Crystal	Space group	Method	E_form [eV/atom]
NNdO2Ti	Pnma, #62	DFT (r2SCAN)	-2.90